DFT results

Compound  Space group  Case  Functional  Result  experiment
HfSTe  P3m1, No. 156  -  r2SCAN+D3(BJ)  a-axis lattice constant 3.798 angstrom; unit-cell parameter c 31.85 angstrom; density ρ 7.056 g/cc; mean distance to the closest neighbouring atom 2.655 angstrom; average layer spacing d_avg 6.370 angstrom  -
ZrSe  P4/nmm, No. 129  -  r2SCAN meta-GGA  a-axis lattice constant 3.653 angstrom; unit-cell parameter c 6.259 angstrom; density ρ 6.768 g/cc; mean distance to the closest neighbouring atom 2.744 angstrom; avg. distance from Se to its 6 NNs 2.872 angstrom  -
CuPbF6  P-1, No. 2  -  DFT (PBEsol)  a-axis lattice constant 5.362 angstrom; b-axis lattice constant 5.371 angstrom; unit-cell parameter c 5.601 angstrom  -
TaPt  Pmma, No. 51  -  r2SCAN meta-GGA  a-axis lattice constant 4.642 angstrom; b-axis lattice constant 2.787 angstrom; unit-cell parameter c 5.003 angstrom; density ρ 19.29 g/cc; mean distance to the closest neighbouring atom 2.787 angstrom; avg. distance from Ta to its 12 NNs 2.843 angstrom  -
NaIn2GaF6  Fm-3m  Al substituting for Ga, 1 in 4  r2SCAN meta-GGA  a-axis lattice constant 8.373 angstrom; avg. dopant–NN distance (6 neighbors) 1.827 angstrom; volume change per atom -0.817 %  -
layered LiNbO2  -  niobium-site calcium, 1 in 8  r2SCAN meta-GGA  a-axis lattice constant 2.945 angstrom; unit-cell parameter c 10.40 angstrom; avg. dopant–NN distance (6 neighbors) 2.241 angstrom; volume change per atom 2.507 %  -
Ga2Se2Te  I41md, No. 109  gallium-site zirconium, 1 in 12  r2SCAN meta-GGA  a-axis lattice constant 7.384 angstrom; unit-cell parameter c 10.97 angstrom; avg. dopant–NN distance (4 neighbors) 2.647 angstrom; volume change per atom 2.605 %  -
InGa3Al4N8  P1, No. 1  -  r2SCAN meta-GGA  a-axis lattice constant 3.185 angstrom; b-axis lattice constant 5.530 angstrom; unit-cell parameter c 10.83 angstrom  -
WMoSe3Te  P-3m1, No. 164  selenium-site antimony (site 1 of 3), 1 in 24  r2SCAN+D3(BJ)  a-axis lattice constant 3.369 angstrom; unit-cell parameter c 26.51 angstrom; avg. dopant–NN distance (3 neighbors) 2.715 angstrom; volume change per atom 0.208 %  -
HfZrAg  I4mm, No. 107  -  r2SCAN meta-GGA  a-axis lattice constant 3.234 angstrom; unit-cell parameter c 11.98 angstrom; density ρ 10.01 g/cc; mean distance to the closest neighbouring atom 2.999 angstrom; shortest nearest-neighbor distance 2.970 angstrom  -
CaLa3Ti4O12  Pm, No. 6  -  r2SCAN meta-GGA  a-axis lattice constant 5.521 angstrom; b-axis lattice constant 7.845 angstrom; unit-cell parameter c 5.554 angstrom  -
Co3Pt5  P4/mmm, No. 123  platinum-site palladium (site 3 of 3), 5% Pd  r2SCAN meta-GGA  a-axis lattice constant 2.700 angstrom; unit-cell parameter c 15.20 angstrom; avg. dopant–NN distance (12 neighbors) 2.732 angstrom; volume change per atom -0.047 %  -
Mg2Cd3S3Se2  Cm, No. 8  sulfur-site phosphorus (next to 1 Cd and 3 Mg), 1 in 9  r2SCAN meta-GGA  a-axis lattice constant 7.252 angstrom; b-axis lattice constant 4.187 angstrom; unit-cell parameter c 17.21 angstrom; avg. dopant–NN distance (4 neighbors) 2.576 angstrom; volume change per atom 0.475 %  -
Ba2SrIn  P4mm, No. 99  -  r2SCAN meta-GGA  a-axis lattice constant 4.224 angstrom; unit-cell parameter c 11.19 angstrom  -
IrO2  -  (100)-oriented slab, about 9 Å thick  DFT (PBEsol)  a-axis lattice constant 3.165 angstrom; b-axis lattice constant 4.485 angstrom; mean distance to the closest neighbouring atom 1.947 angstrom; thickness between the outermost atoms 8.643 angstrom  -
MgPbS2  R-3m  -  r2SCAN meta-GGA  a-axis lattice constant 3.924 angstrom; unit-cell parameter c 19.84 angstrom  -
LiHZnCO4  Pmn21, No. 31  oxygen-site sulfur (site 3 of 4), 1 in 16  HSE06 hybrid DFT  a-axis lattice constant 3.354 angstrom; b-axis lattice constant 5.464 angstrom; unit-cell parameter c 9.670 angstrom; mean distance between the dopant and the closest atom 1.721 angstrom; volume change per atom 4.505 %  -
AlB2-type ScB2  -  -  r2SCAN meta-GGA  a-axis lattice constant 3.142 angstrom; unit-cell parameter c 3.527 angstrom; density ρ 3.666 g/cc; mean distance to the closest neighbouring atom 2.053 angstrom; shortest nearest-neighbor distance 1.814 angstrom  a = 3.148 Å (AlB2 type, X-ray powder diffraction), density = 3.667 g/cm³ (X-ray density)
ZrSnS2Se2  P3m1, No. 156  sulfur-site chlorine (next to 3 Zr), 25% Cl  r2SCAN+D3(BJ)  a-axis lattice constant 3.716 angstrom; unit-cell parameter c 12.15 angstrom; avg. dopant–NN distance (3 neighbors) 2.676 angstrom; volume change per atom -0.460 %  -
WMo3Se6Te2  P-6m2, No. 187  -  r2SCAN+rVV10  a-axis lattice constant 3.362 angstrom; unit-cell parameter c 26.75 angstrom  -
MgPtIn4  I4/mcm, No. 140  -  DFT (PBEsol)  a-axis lattice constant 6.879 angstrom; unit-cell parameter c 11.00 angstrom; density ρ 8.659 g/cc; mean distance to the closest neighbouring atom 2.832 angstrom; shortest nearest-neighbor distance 2.751 angstrom  -
Heusler Co2MnGa  -  gallium-site tin, 1 in 8  DFT (PBEsol)  a-axis lattice constant 5.669 angstrom; avg. dopant–NN distance (8 neighbors) 2.517 angstrom; volume change per atom 1.886 %  -
Ba2SiSe5  Cm  -  DFT (PBEsol)  a-axis lattice constant 8.533 angstrom; b-axis lattice constant 10.37 angstrom; unit-cell parameter c 6.835 angstrom; density ρ 4.873 g/cc; mean distance to the closest neighbouring atom 2.541 angstrom; ∠(a, c) of the conventional cell 128.2 degrees  -
MoPt4Ni3  C2/m  Cu substituting for Ni (next to 4 Mo and 8 Pt), 1 in 12  r2SCAN meta-GGA  a-axis lattice constant 5.416 angstrom; b-axis lattice constant 5.418 angstrom; unit-cell parameter c 7.946 angstrom; avg. dopant–NN distance (12 neighbors) 2.705 angstrom; volume change per atom 0.295 %  -